Computed values

crystal	symmetry	theory	lowest optical phonon at the zone centre (negative if imaginary) [cm⁻¹]	mean electronic relative permittivity	long-wavelength refractive index (mean over directions)	birefringence (extraordinary less ordinary index)
cesium niobium oxide (CsNbO₃)	P4mm	r2SCAN	88.86	3.914	1.978	-0.252